rhenium in No. 194, substitutional Ti atom; optB86b-vdW on r²SCAN geometries (remark: not checked against measurements); solution energy of Ti relative to bulk Ti: 0.20 eV
molybdenum phosphide in No. 187, interstitial Cu atom; r2SCAN (remark: not checked against measurements); solution energy of Cu relative to bulk Cu: 3.24 eV
N2TaTi in No. 141, interstitial W atom, chemically ordered alloy; RPBE on r²SCAN geometries (remark: not checked against measurements); solution energy of W relative to bulk W: 8.98 eV
titanium trialuminide in No. 139, Fe on the Al site, energetically preferred site among the inequivalent ones; r2SCAN (remark: not checked against measurements); defect formation energy of dissolved Fe, chemical potentials fixed by bulk Fe and bulk Al: 1.08 eV
OSG (SiCOH) with one methyl group per three Si atoms (modeled as Si30C10O55H30), one NH3 molecule, site of lowest insertion energy in one supercell, nearest atom of the unperturbed glass 2.28 Å from its center, tightest contact N–Si 2.06 Å; r²SCAN on r²SCAN+rVV10 geometries (remark: not checked against measurements; the glass is a bond-switching model); incorporation energy E_inc (free-gas reference, negative means bound): -0.32 eV
single interstitial K atom in a-TaN, relaxed from the largest voids, site-averaged; PBEsol on r²SCAN geometries (remark: not checked against measurements; a learned potential made the glass; the glass settled further at some sites); solution energy relative to bulk K: 1.82 eV
an extra Mg atom in amorphous GeO2, charge 0, mean over cells' lowest sites; DD-PBE0 on r²SCAN geometries (remark: not checked against measurements; a learned potential made the glass); incorporation energy relative to an isolated Mg atom: -4.40 eV
nickel monoaluminide in No. 221, bound B–vacancy pair, with the vacancy on the Ni site,, B coordinated by 8 Al and 6 Ni, vacancy formation energy included, B from B2H6 releasing H2, removed Ni referenced to elemental Ni; r2SCAN (remark: not checked against measurements); E_sol (no ZPE): 2.86 eV; zero-point-corrected energy of solution ΔE_sol: 2.47 eV